According to r2SCAN+U, TlBa2Cu2AmO7 [Pmm2] has an energy of formation of -2.0 eV/atom.
According to r2SCAN+rVV10, MnAs2Te4 [C2/m] has an elastic constant (C11) of 58.0 GPa, an elastic constant (C12) of 28.1 GPa, an elastic constant (C13) of 11.4 GPa, an elastic constant (C22) of 78.8 GPa, an elastic constant (C23) of 13.6 GPa and an elastic constant (C33) of 38.5 GPa.
At the r²SCAN level, ScTiCoRh [P4mm] shows a mean Bader basin volume (Sc) of 10.4 Å³, a mean Bader basin volume (Ti) of 9.8 Å³, a mean Bader basin volume (Co) of 18.4 Å³ and a mean Bader basin volume (Rh) of 21.8 Å³.
At the r²SCAN level, K2Na2IrO4 [P21/c] shows a cohesive energy with spin-orbit coupling of 3.84 eV/atom.